First-principles data

- the reaction cyclo[CCCHCHCH]* → CCHCHCHC* on Rh(211): r2SCAN+rVV10//rev-vdW-DF2 (remark: the same calculation in rev-vdW-DF2 missed its lab check; the slab's lower magnetic state isn't used) activation energy (Ea) relative to the adsorbed reactant state 0.44 eV
- dissociation of adsorbed CH₂CH into adsorbed C₂H₂ and H on the Ni/Si-terminated NiSi(111) surface: RPBE//rev-vdW-DF2 activation energy (Ea) relative to the adsorbed reactant state 1.49 eV
- the reaction MoO2F* → MoO2* + F* on Mo(321): rev-vdW-DF2 (remark: this method missed its lab check) activation energy (Ea) relative to the adsorbed reactant state 0.22 eV
- reaction dmap* → CH3N(CH3)CH2C(CH3)O* + H* on Al/Ni-terminated NiAl(110), dmap: 1-dimethylamino-2-propoxide: RPBE//rev-vdW-DF2 activation energy (Ea) relative to the adsorbed reactant state 1.30 eV
- the reaction Al(CH3)3Cl* → Al(CH3)2Cl* + CH3* on Cu(111): RPBE//rev-vdW-DF2 activation energy (Ea) relative to the adsorbed reactant state 0.21 eV
- hydrogen transfer from adsorbed SiH₂Br to the Si-terminated TiSi(210) surface (b < c < a setting) to form adsorbed SiHBr: r2SCAN+rVV10//rev-vdW-DF2 (remark: the same calculation in rev-vdW-DF2 missed its lab check) activation energy (Ea) relative to the adsorbed reactant state 0.36 eV
- ligand-loss step Ir(cyclo[C(CHCH₃)CHCHCHCH])(ad) → cyclo[C(CHCH₃)CHCHCHCH](ad) + Ir(ad) on the Al/Ir-terminated (110) facet of IrAl: RPBE//rev-vdW-DF2 (remark: a much lower path may exist) activation energy (Ea) relative to the adsorbed reactant state 1.75 eV
- the reaction cyclo[CCH(O)CH2CH2CCHCH2CH]* → CCHCH2CHCCH2CH2CHO* on Ir(111): optB88-vdW//rev-vdW-DF2 (remark: the same calculation in rev-vdW-DF2 missed its lab check) activation energy (Ea) relative to the adsorbed reactant state 0.90 eV
- CCHCHCHC* dissociation to CHCHCHC* + C* on C49-TiSi₂(021) (Si termination, a < c < b setting): RPBE//rev-vdW-DF2 activation energy (Ea) relative to the adsorbed reactant state 1.01 eV
- reaction Ti(N(CH3)2)2* → Ti(CH3NCH2)(N(CH3)2)* + H* on Al-terminated γ-TiAl(110): optB88-vdW//rev-vdW-DF2 (remark: the same calculation in rev-vdW-DF2 missed its lab check; the barrier may be too low, as DFT didn't follow the whole path) activation energy (Ea) relative to the adsorbed reactant state 0.55 eV
- surface reaction H₂(ads) → 2 H(ads) on Si-terminated PtSi(011) (lattice constants b < a < c): r2SCAN+rVV10//rev-vdW-DF2 (remark: the same calculation in rev-vdW-DF2 missed its lab check) activation energy (Ea) relative to the adsorbed reactant state 0.31 eV, apparent activation energy relative to the gas-phase reactant 0.26 eV
- reaction Hacac* → acac* + H* on Al-terminated θ-CuAl2(001), Hacac: acetylacetone (enol), acac: acetylacetonate: RPBE//rev-vdW-DF2 activation energy (Ea) relative to the adsorbed reactant state 0.40 eV, apparent activation energy relative to the gas-phase reactant -0.36 eV
- dissociation of adsorbed C₂H₅ into adsorbed C₂H₄ and H on the Co/Si-terminated CoSi(100) surface: RPBE//rev-vdW-DF2 activation energy (Ea) relative to the adsorbed reactant state 0.76 eV
- the reaction RuCp2* → Ru(Cp)* + (Cp)* on Ru(0001) precovered with 10.1 H per nm², 1.59 nm² cell: RPBE//rev-vdW-DF2 (remark: the search may have missed a lower arrangement of the layer; DFT didn't follow the whole path; the reactant is unbound in this method, so this means little) activation energy (Ea) relative to the adsorbed reactant state 1.62 eV
- reaction AlH(Cp)* → AlH* + (Cp)* on Al-terminated RuAl(100): rev-vdW-DF2 (remark: this method missed its lab check; DFT didn't follow the whole path) activation energy (Ea) relative to the adsorbed reactant state 0.35 eV
- the reaction CH3CH* → CH3* + CH* on Si-terminated ZrSi2(021) (axes c < a < b): rev-vdW-DF2 (remark: this method missed its lab check) activation energy (Ea) relative to the adsorbed reactant state 1.88 eV